First-principles data

* Sb_6 on H-terminated Si(100)-(2×1), one H per dimer atom, lowest form found, unreacted with the surface: r2SCAN+rVV10 (remark: this method missed its lab check; rests on an intact structure that is metastable against reacting with the surface) cluster binding energy per atom vs. separated adatoms on the surface (positive = bound) 2.13 eV, binding energy of one atom to the rest of the adsorbed cluster, relative to an isolated adatom (positive if bound) 2.71 eV, mean adsorption energy per atom relative to free atoms (positive = exothermic) 2.35 eV, binding energy relative to separate adsorbed clusters of 4 and 2 atoms (positive if bound) 1.56 eV, binding energy relative to separate adsorbed clusters of 3 and 3 atoms (positive if bound) 2.87 eV
* a 5-atom Mg cluster on α-cristobalite SiO2(101) with 2.4 OSiMe3 and 2.4 OH per nm², lowest form found, unreacted with the surface: DFT-PBEsol (remark: the same calculation in r2SCAN+rVV10 missed its lab check; an atom lies within the surface; may include a change of the surface itself; includes the cost of raising sunken adatoms to the surface; rests on an intact structure that is metastable against reacting with the surface) cluster binding energy per atom vs. separated adatoms on the surface (positive = bound) 0.40 eV